Simulation summary

Experiment gives La2O3 (P-3m1) a static permittivity of 30 (approximate value). At the PBE level, hexagonal La2O3 in P-3m1, No. 164 shows a low-frequency dielectric constant of 30.8. As measured, TiO2 (I41/amd) has a static permittivity of 31 (anatase, average over directions). At the PBEsol level, anatase TiO2 shows a low-frequency dielectric constant of 48.6. According to PBE, SiGeC6 in P-4m2, No. 115 (1/1 SL) has a low-frequency dielectric constant of 9.0. According to PBE+D3(BJ), WSeS in P-3m1, No. 164 (2/2 SL) has a low-frequency dielectric constant of 12.5. At the PBE+D3(BJ) level, Mo2S2TeSe in R3m, No. 160 (1/1 SL) (remark: doubtful) shows a low-frequency dielectric constant of 16.4. At the PBEsol level, Mg2ZnCdTe4 in P-4m2, No. 115 (1/1 SL) shows a low-frequency dielectric constant of 9.6.